Calculated properties

r²SCAN predicts that RhPt3Al2 (Pmc21) has a mean Bader atomic volume of rhodium of 17.1 Å³, a mean Bader atomic volume of platinum of 19.8 Å³ and a mean Bader atomic volume of aluminum of 4.7 Å³.

r2SCAN+U predicts that CaFeV(P2O7)2 (P1) has a mean Bader atomic volume of calcium of 12.8 Å³, a mean Bader atomic volume of iron of 7.5 Å³, a mean Bader atomic volume of vanadium of 8.0 Å³, a mean Bader atomic volume of phosphorus of 2.8 Å³ and a mean Bader atomic volume of oxygen of 16.1 Å³.

r2SCAN+rVV10 predicts that LaYH2Cl4 (P-6m2) has a mean Bader atomic volume of lanthanum of 18.8 Å³, a mean Bader atomic volume of yttrium of 14.0 Å³, a mean Bader atomic volume of hydrogen of 7.7 Å³ and a mean Bader atomic volume of chlorine of 30.0 Å³.

r²SCAN gives double perovskite Ba2YBiO6 a mean Bader atomic volume of barium of 23.9 Å³, a mean Bader atomic volume of yttrium of 11.7 Å³, a mean Bader atomic volume of bismuth of 11.8 Å³ and a mean Bader atomic volume of oxygen of 14.7 Å³.

r²SCAN predicts that V2Ga (Cmcm) has a mean Bader atomic volume of vanadium of 12.2 Å³ and a mean Bader atomic volume of gallium of 16.7 Å³.

r²SCAN gives TaFe6P4 (P-6m2) a mean Bader atomic volume of tantalum of 13.4 Å³, a mean Bader atomic volume of iron of 9.8 Å³ and a mean Bader atomic volume of phosphorus of 14.0 Å³.

r²SCAN gives Zr2Ta4C3P3 (C2/c) a mean Bader atomic volume of zirconium of 11.8 Å³, a mean Bader atomic volume of tantalum of 12.5 Å³, a mean Bader atomic volume of carbon of 12.6 Å³ and a mean Bader atomic volume of phosphorus of 19.4 Å³.

r²SCAN predicts that MgZrCoPt (F-43m) has a mean Bader atomic volume of magnesium of 5.3 Å³, a mean Bader atomic volume of zirconium of 13.4 Å³, a mean Bader atomic volume of cobalt of 18.1 Å³ and a mean Bader atomic volume of platinum of 28.4 Å³.

r²SCAN gives Mg2PdAl3 (R-3m) a mean Bader atomic volume of magnesium of 6.5 Å³, a mean Bader atomic volume of palladium of 32.2 Å³ and a mean Bader atomic volume of aluminum of 19.3 Å³.

r²SCAN predicts that Ba2ScIrO6 (Fm-3m) has a mean Bader atomic volume of barium of 21.1 Å³, a mean Bader atomic volume of scandium of 8.2 Å³, a mean Bader atomic volume of iridium of 11.0 Å³ and a mean Bader atomic volume of oxygen of 12.3 Å³.

r2SCAN+rVV10 gives C26H32Cd2N6O12 (P-1) a mean Bader atomic volume of nitrogen of 13.0 Å³, a mean Bader atomic volume of hydrogen of 5.0 Å³, a mean Bader atomic volume of cadmium of 15.3 Å³, a mean Bader atomic volume of carbon of 8.8 Å³ and a mean Bader atomic volume of oxygen of 16.9 Å³.

r²SCAN gives MgZrMoO6 (P42nm) a mean Bader atomic volume of magnesium of 4.7 Å³, a mean Bader atomic volume of zirconium of 10.1 Å³, a mean Bader atomic volume of molybdenum of 8.4 Å³ and a mean Bader atomic volume of oxygen of 13.5 Å³.

r²SCAN gives TbMo6Se8 Chevrel phase a mean Bader atomic volume of terbium of 17.8 Å³, a mean Bader atomic volume of molybdenum of 14.2 Å³ and a mean Bader atomic volume of selenium of 25.8 Å³.

r²SCAN predicts that Sc3CuIn3Si2 (P-62m) has a mean Bader atomic volume of scandium of 12.3 Å³, a mean Bader atomic volume of copper of 16.9 Å³, a mean Bader atomic volume of indium of 22.4 Å³ and a mean Bader atomic volume of silicon of 25.8 Å³.

r²SCAN gives CdZnGe2As4 (I-4) a mean Bader atomic volume of cadmium of 22.5 Å³, a mean Bader atomic volume of zinc of 16.4 Å³, a mean Bader atomic volume of germanium of 19.5 Å³ and a mean Bader atomic volume of arsenic of 28.3 Å³.

r2SCAN+rVV10 gives C10H4N2S4 (P21/c) a mean Bader atomic volume of carbon of 10.8 Å³, a mean Bader atomic volume of hydrogen of 5.9 Å³, a mean Bader atomic volume of nitrogen of 21.3 Å³ and a mean Bader atomic volume of sulfur of 23.0 Å³.

r²SCAN predicts that Y6Pd5Pt (Cmmm) has a mean Bader atomic volume of yttrium of 15.3 Å³, a mean Bader atomic volume of palladium of 26.9 Å³ and a mean Bader atomic volume of platinum of 29.8 Å³.

r2SCAN+rVV10 gives C10H12N2O3S (P-1) a mean Bader atomic volume of carbon of 9.8 Å³, a mean Bader atomic volume of hydrogen of 5.7 Å³, a mean Bader atomic volume of oxygen of 15.8 Å³, a mean Bader atomic volume of nitrogen of 10.6 Å³ and a mean Bader atomic volume of sulfur of 25.1 Å³.

r²SCAN predicts that Li2ScInS4 (P2/m) has a mean Bader atomic volume of lithium of 3.8 Å³, a mean Bader atomic volume of scandium of 10.0 Å³, a mean Bader atomic volume of indium of 14.5 Å³ and a mean Bader atomic volume of sulfur of 28.8 Å³.

r2SCAN+U predicts that NaMn2AcF8 (I-4) has a mean Bader atomic volume of sodium of 8.5 Å³, a mean Bader atomic volume of manganese of 10.9 Å³, a mean Bader atomic volume of actinium of 20.6 Å³ and a mean Bader atomic volume of fluorine of 15.3 Å³.

r²SCAN predicts that Sc2MgZr (P4mm) has a mean Bader atomic volume of scandium of 19.8 Å³, a mean Bader atomic volume of magnesium of 18.8 Å³ and a mean Bader atomic volume of zirconium of 36.8 Å³.

r²SCAN gives YSn (Cmcm) a mean Bader atomic volume of yttrium of 18.7 Å³ and a mean Bader atomic volume of tin of 36.6 Å³.

r²SCAN gives HfTa4Ru5 (P4/mmm) a mean Bader atomic volume of hafnium of 12.9 Å³, a mean Bader atomic volume of tantalum of 13.5 Å³ and a mean Bader atomic volume of ruthenium of 18.5 Å³.

r²SCAN gives Li2Tm3Ge3 (Cmcm) a mean Bader atomic volume of lithium of 3.4 Å³, a mean Bader atomic volume of thulium of 18.7 Å³ and a mean Bader atomic volume of germanium of 32.5 Å³.